nitrogen substituting for oxygen in amorphous indium gallium oxide with In:Ga = 1:2 | DD-PBE0 (remark: a learned potential made the glass; not checked against measurements, and a related check on crystals missed; a single hole may be bound too weakly) | standard deviation over sites of the effective correlation energy U 1.03 eV
nitrogen substituting for oxygen in amorphous indium zinc oxide with In:Zn = 2:1 | hybrid DFT (HSE06) (remark: a learned potential made the glass; not checked against measurements, and a related check on crystals missed; a single hole may be bound too weakly) | standard deviation over sites of the effective correlation energy U 0.57 eV
nitrogen-on-oxygen substitutional defect in InGaZnO4 (amorphous, low density, 4.75 g/cm³) | hybrid DFT (HSE06) (remark: a learned potential made the glass; not checked against measurements, and a related check on crystals missed; a single hole may be bound too weakly) | standard deviation over sites of the effective correlation energy U 0.63 eV
N_O defect in a-In-Ga-Zn-O with a cation ratio of In:Ga:Zn = 2:2:1 | DFT (r2SCAN) (remark: a learned potential made the glass; not checked against measurements, and a related check on crystals missed; a single hole may be bound too weakly) | standard deviation over sites of the effective correlation energy U 0.59 eV
N on O's site in amorphous In-Ga-Zn oxide (In:Ga:Zn = 1:1:4) | HSE06 (relaxed in HSE06) (remark: a learned potential made the glass; not checked against measurements, and a related check on crystals missed) | standard deviation over sites of the effective correlation energy U 0.61 eV
N_O defect in a-In-Ga-Zn-O with a cation ratio of In:Ga:Zn = 5:1:3 | DD-PBE0 (remark: a learned potential made the glass; not checked against measurements, and a related check on crystals missed; a single hole may be bound too weakly) | standard deviation over sites of the effective correlation energy U 0.68 eV
nitrogen substituting for oxygen in amorphous gallium zinc oxide with Ga:Zn = 1:5 | HISS (remark: a learned potential made the glass; not checked against measurements, and a related check on crystals missed; a single hole may be bound too weakly) | standard deviation over sites of the effective correlation energy U 0.62 eV
oxygen interstitial defect in a-In-Ga-O, In/Ga = 1/1 | HSE06 (relaxed in HSE06) (remark: a learned potential made the glass; not checked against measurements, and a related check on crystals missed) | standard deviation over sites of the effective correlation energy U 0.44 eV